Simulation summary

rev-vdW-DF2 predicts that the step in which surface-bound Al(CH3CH(CH2)CH3)3 and RhCl3 react to leave Al(CH3CH(CH2)CH3)3Cl and RhCl2 bound to the (110) face of RhAl terminated by aluminum and rhodium (remark: this method puts whole depositions too far uphill) has a ΔE_rxn (species adsorbed separately) of -0.55 eV.

DD-PBE0 on HSE06 geometries predicts that a vacancy of Ge in diamond-cubic Ge [Fd-3m] (at the measured lattice, charge -1, spin 1/2, about Cs symmetry, nucleus: Ge with 3 Ge at 2.49 Å, with the most spin) (remark: probably depends on the cell's size; sensitive to the k-mesh; rough, as it's sensitive to the k-mesh; the isotropic part lacks core polarization) has an a_iso(⁷³Ge) of -134 MHz and a ⁷³Ge anisotropic hf coupling A_aniso (A∥ = A_iso + 2A_aniso) of -9.76 MHz.

r²SCAN with semicore states gives a Zn atom (bonded to 4 O at 1.93 to 2.07 Å) in melt-quenched amorphous InGaZnO4 (quench rate 270 K/ps) (quenched structure 1, no defects) (remark: such values missed their lab check; a learned potential made the glass) a ⁶⁷Zn quadrupolar coupling constant C_Q of 20.5 MHz.

one-shot HSE06 on r²SCAN+rVV10 orbitals and geometries predicts that a polar o-phase (Pca21) Hf0.5Zr0.5O2 (110) film with 8 layers of metal ions and vacuum on both sides (P ∥ c, alt. Hf/Zr planes, O swapped for 2 F on both sides, 1× per side per 37 Å²) (remark: this method missed its lab check; the k-mesh can miss a band edge) has an ionisation energy I from bulk E_v (mean of top and bottom faces) of 9.07 eV.

RPBE//rev-vdW-DF2 gives BH overlayer on Ir(211) (in-plane cell area 1.09 nm²) an E_f per adsorbate at 0.9 nm⁻² (average, referenced to BH3(g) and H2(g)) of -2.18 eV, an E_f per adsorbate at 5.5 nm⁻² (average, referenced to BH3(g) and H2(g)) of -1.98 eV, an E_f per adsorbate at 9.1 nm⁻² (average, referenced to BH3(g) and H2(g)) of -1.81 eV, an E_f per adsorbate at 11.0 nm⁻² (average, referenced to BH3(g) and H2(g)) of -1.75 eV, an E_f per adsorbate at 16.4 nm⁻² (average, referenced to BH3(g) and H2(g)) of -1.59 eV and an E_f per adsorbate at 18.3 nm⁻² (average, referenced to BH3(g) and H2(g)) of -1.49 eV.

LDA predicts that polar orthorhombic (Pca21) ZrO2 with Y on 6.25% of the cation sites and Nb on 6.25% of the cation sites ((001) epitaxial film, biaxial strain of -2%, alloy modelled by one Zr28Y2Nb2O64 SQS, spatially uniform switching by oxygen transit through the metal planes, via Pbcm) (remark: the same calculation in r2SCAN+rVV10 missed its lab check; real films switch at far lower fields) has an intrinsic coercive field from the maximum slope of the switching path, forward of 16.4 MV/cm and an E_c,int from the path's maximum slope, backward direction of 16.5 MV/cm.

PBEsol predicts that a 3-atom Cu cluster on TiN(111), with a full layer of O in the places of the next N, and H on one O in three (most stable cluster geometry obtained, surface reaction not included) (remark: the same calculation in r2SCAN+rVV10 missed its lab check; the intact adatom is only metastable; an idealized termination) has a binding energy per atom relative to isolated adatoms (positive = bound) of 1.03 eV and a detachment energy of one atom to an isolated adatom of 1.73 eV.

PBEsol ΔSCF on r²SCAN+rVV10 geometries predicts that a surface Mo atom (bonded to 2 H, O and 10 Mo; 1.1 Å below the adsorbate-free surface's top heavy atom) beside the adsorbed product of the step H2 → H* + H* (H2 dissociates at a bond to H) on half-monolayer (2×1) phase of O in triply coordinated sites on Mo(110) (surface concentration Γ = 0.89 nm⁻²) (remark: the product may have lower forms) has a Mo 3d5/2 binding energy (referenced to the Fermi level, calibrated to one measured line) of 228.09 eV and a Mo 3d5/2 binding energy shift relative to the substrate peak of 0.20 eV.

LAK on r²SCAN geometries gives an In atom (bonded to 5 O and 1 H; to 5 O without the defect; 2.20 Å from the defect) at an O vacancy holding one H (charge -1; as H on metal; the missing O was bonded to 1 In, 2 Ga and 1 Zn; nearest metals Ga at 1.3 Å, In at 1.7 Å, Zn at 2.7 Å, Ga at 3.1 Å and Zn at 3.3 Å) in amorphous phase of In-Ga-Zn-O with 2:1:3 cation stoichiometry (remark: such values missed their lab check, which had only other elements; a learned potential made the glass; metals trap two of the electrons, and in HSE06 such forms are almost never as stable as charge +1) a ¹¹⁵In quadrupolar coupling constant C_Q of 165 MHz.

harmonic transition-state theory on r²SCAN+rVV10//rev-vdW-DF2 predicts that *SiCl3I → *SiCl2I + *Cl on Mo3Si(110) (Si-terminated) (remark: the same calculation in rev-vdW-DF2 missed its lab check on barriers; DFT didn't follow the whole path) has a log10 of the site-normalized backward rate constant in s⁻¹ at unit coverages, 300 °C of 0.2 and a log10 of the reaction probability per gas-surface collision at 300 °C of -0.2.

PBEsol gives rutile-phase TiO2 containing 2 Al in place of Ti and 1 vacant O site per 8 formula units (lowest arrangement found, (101) film strained 50% of the way to the lattice of MoO2, space group P1, the ideal rutile cell's axes, single domain at 0 K and fixed strain) (remark: the same calculation in r2SCAN+rVV10 missed its lab check; the cell is polar, so this may be a frozen ferroelectric's response; undoped rutile TiO2 comes out much too soft) a lowest principal static dielectric constant of 22.2, a middle eigenvalue of the static dielectric tensor of 33.4 and a max. principal static k-value of 93.5.

HSE06 on r²SCAN+rVV10 geometries gives polar orthorhombic (Pca21) Hf0.5Zr0.5O2 with Dy on 6.25% of the cation sites and compensating vacancies on 1.56% of the O sites (stress-free, one quasi-random Hf15Zr15Dy2O63 cell) (remark: not checked against measurements; 4f levels left out) a calculated band-gap energy (counting any defect levels) of 4.88 eV.

PBEsol gives the band of the bend of OH bonded to Hf (one mode per cell) at the reacting site after the step (O)2HfCl2* + H2O → (O)2HfCl(OH)* + HCl (earlier: HfCl4 binds at O-H and loses Cl as HCl, then the grafted group loses Cl as HCl to another O-H) on hydroxylated monoclinic HfO2(-111), with 2.3 terminal OH and 2.3 bridging OH per nm² (1.3 nm² cell) (remark: not checked against measurements; the product may have lower forms; rough, from few k-points) an in-plane IR intensity per cell (x + y) of 100 km/mol.

r²SCAN+rVV10 gives Mo(CO)6 adsorbed on amorphous SiO2 with 2.1 OSiMe3 and 2.1 OH per nm² (coverage 0.69 per nm², intact) (remark: one small patch, and a learned potential made the glass; the surface is metastable, as it has a lower form) an E_def(surface) of 0.03 eV, a deformation energy of the adsorbate of 0.02 eV, an adsorbate-slab interaction energy, excluding deformation energies of -0.74 eV and a nonlocal vdW term of the adsorption energy of -0.52 eV.

ωB97M-V//r²SCAN+rVV10 predicts that the reaction Ti(Me2amd)2* + H(Me2amd)(g) → Ti(Me2amd)3* + H* (on O) (Me2amd = N,N'-dimethylacetamidinate) at a top Ti atom (originally bonded to 5 O) on adsorbate-free anatase TiO2(101) (surface area of 1.55 nm² per cell) (remark: not checked against measurements; a state may be metastable) has a reaction energy for uptake of the ligand of -0.27 eV.

r2SCAN gives N_O in amorphous In-Ga-Zn-O (In:Ga:Zn = 1:1:4) (charge -1, as a nitride ion, with N bonded to Ga at 1.86 Å, Zn at 1.95 Å, Zn at 2.02 Å, In at 2.13 Å) (remark: a learned potential made the glass) a highest harmonic frequency from a partial Hessian of the defect atoms only of 655 1/cm and a Bader charge on that N atom of -1.56 e.

r2SCAN predicts that a complex of Y on the Al site and an interstitial H atom in sapphire (aluminum(III) oxide) (charge +1, C1 symmetry, local vibrational mode: the 2nd highest of 3, a bend or wag of H across its bond to O) has a KE(defect H)/KE(mode) of 0.94 and an inclination to the c axis of the motion of the hydrogen atom in the defect of 53 degrees.

rev-vdW-DF2 gives SiI4 adsorbed on bare W(110) (coverage 0.88 per nm², reacted: split into Si (on W) and 4 × I (on W), 4 I-Si bonds opened) (remark: the same calculation in r2SCAN+rVV10 missed its lab check) an adsorption energy with surface reaction, referenced to the gas-phase molecule (exothermic negative) of -8.43 eV.

PBEsol predicts that wz-GaN with a cation-site La concentration of 33.3% ((0001)-oriented film at -1% biaxial strain, single Ga32La16N48 special quasirandom structure, monodomain) (remark: the same calculation in r2SCAN+rVV10 missed its lab check) has a piezoelectric charge constant d33,f of a clamped film, perpendicular to the film plane of 3.20 pm/V.

HSE06-D3(BJ)//r²SCAN+rVV10 with a ωB97M-V cluster correction predicts that the etch step (*O)2(*SiH)SiF + HF(g) → (*O)(*SiH)SiF2 + *OH (HF breaking the Si-O back bond; O inserted in two of its back bonds) on Si(100)(2×1) with two H atoms per dimer (one on each Si) (simulation cell of 1.18 nm²) (remark: not checked against measurements) has a reactant adsorption energy (negative if bound) of -0.33 eV and an energy of reaction (infinitely separated reactants to product) of -0.48 eV.

DLPNO-CCSD(T)/CBS//B3LYP-D4 plus ωB97M-V/SMD solvation predicts that the aqueous oxidation of the Si-H bond of SiH3-H by peracetic acid (3 further explicit waters, etchant at 1 mol/L, one-step oxidation) (remark: this method missed its lab check) has a Δ‡G at 25 °C (greatest increase from the reactants or any preceding local minimum) of 135.6 kJ mol⁻¹ and a log10 of the Eyring rate constant per bond (s⁻¹) at 25 °C and 1 M etchant of -11.0.

CCSD(T)//ωB97X-D3(BJ) gives the gas-phase dissociative ionization e⁻ + InH3(PMe3) → InH3 + PMe3⁺ + 2 e⁻ (remark: not checked against measurements) a reaction threshold energy from thermochemistry at 0 K of 8.72 eV.

LDA predicts that tetragonal (P42/nmc) Hf0.5Zr0.5O2 with Yb on 12.5% of the cation sites and compensating vacancies on 3.12% of the O sites (stress-free, one quasi-random Hf14Zr14Yb4O62 cell) (remark: the same calculation in r2SCAN+rVV10 missed its lab check) has a ⟨ε^S⟩, static relative permittivity of 30.6, a smallest principal component of the clamped static dielectric tensor of 23.8, an intermediate principal low-frequency dielectric constant at constant strain, ionic plus electronic of 33.2 and an ε_max^S (static, largest principal value) of 34.8.

RPBE on rescaled r²SCAN geometries gives F bound to the Pt vacancy in cubic platinum dialuminide [Fm-3m, #225] (remark: not checked against measurements; a lower, broken-up form of the interstitial isn't counted) a log10 of the vacancy concentration per host atom required to trap 50% of the F at 100 °C of -30.4, a log10 of the vacancy concentration per host atom required to trap 50% of the F at 400 °C of -17.0 and a log10 of the vacancy concentration per host atom required to trap 50% of the F at 800 °C of -10.8.

a collision-limit estimate on PBE0-D3(BJ) gives the gas-phase reaction SbCl2(SH) → SbCl2 + SH (remark: not checked against measurements) a common logarithm of an upper bound on the high-pressure-limit rate constant in s⁻¹ at 200 °C of -10.6, a common logarithm of an upper bound on the high-pressure-limit rate constant in s⁻¹ at 300 °C of -5.7 and a common logarithm of an upper bound on the high-pressure-limit rate constant in s⁻¹ at 400 °C of -2.3.

HSE06 gives Li2MgIn [Fm-3m] (r2SCAN structure) a ρ₀λ product (constant mean free path approximation) of 11.6 ×10⁻¹⁶ Ω m².

PBEsol predicts that antipolar orthorhombic (Pbca) ZrO2 with Ca on 3.12% of the cation sites, compensating vacancies on 1.56% of the O sites and uncompensated vacancies on 1.56% of the O sites (stress-free, one quasi-random Zr31CaO62 cell) (remark: not checked against measurements) has a relative energy (polar Pca2_1 phase = 0) of -9.4 meV per formula unit.

HSE06 on r²SCAN+rVV10 geometries predicts that monoclinic (P21/c) HfO2 with Ce on 6.25% of the cation sites, with the dopants filling adjacent cation planes in turn, normal to the polar phase's b axis (stress-free, Hf30Ce2O64 cell) (remark: not checked against measurements) has a calculated band-gap energy (counting any defect levels) of 4.07 eV.

r²SCAN on HSE06 geometries gives a complex of a vacant C site and a vacant Si site in zinc-blende carborundum (3C polytype, charge 0, spin 1, about C3v symmetry, nucleus: C with 4 Si at 1.88 to 1.91 Å, 2.98 Å from the atom with the most spin, mean of 6 alike) (remark: in a test radical the isotropic part was over 25% off the all-electron value) a ¹³C isotropic hyperfine parameter a_iso of 7.25 MHz and a ¹³C anisotropic hyperfine parameter b (A∥ = a + 2b) of 1.72 MHz.

HSE06 on r²SCAN geometries gives an O atom (of a hydroxyl; neighbours Zn at 2.07 Å (which has 4 O), In at 2.22 Å (5 O), In at 2.32 Å (6 O); H at 0.969 Å; 0.97 Å from the defect) at interstitial H (charge -1; as a hydroxyl; nearest metals Zn at 2.4 Å, Zn at 2.5 Å, In at 2.8 Å, In at 2.9 Å and In at 2.9 Å) in amorphous In-Ga-Zn oxide (In:Ga:Zn = 2:2:1) (remark: such values missed their lab check; a learned potential made the glass; metals trap two of the electrons, and in HSE06 such forms are almost never as stable as charge +1; includes a lasting rearrangement of the glass) a ¹⁷O quadrupole coupling C_Q (eQV_zz/h) of -6.27 MHz and an EFG asymmetry parameter η of 0.13.

HSE06 gives a single I atom adsorbed on a suspended 2H-WSe2 monolayer (remark: not checked against measurements) a neutral defect formation energy relative to bulk I of 0.79 eV.

r²SCAN+rVV10 gives monoclinic (P21/c) HfO2 with La on 12.5% of cation sites and F on 6.25% of anion sites (σ = 0, single SQS configuration, Hf28La4O60F4) (remark: not checked against measurements) a relative energy (polar Pca2_1 phase = 0) of -18.0 meV per formula unit.